Simulation summary

Formula  Symmetry  Case  Method  Result
AgLi₃  Fm3̄m  (110) surface plane  DFT (r2SCAN)  ΔE_H* (r2SCAN) -0.66 eV; ΔE_S* (r2SCAN) -2.93 eV; E_ads(H) − E_ads(S) (r2SCAN) 2.27 eV
Ba6IrPd2  Pnnm  (101) surface  DFT (r2SCAN)  ΔE_H* (r2SCAN) -0.581 eV; energy of adsorption of CO (r²SCAN meta-GGA) -1.68 eV; r2SCAN adsorption energy of H relative to that of CO 1.10 eV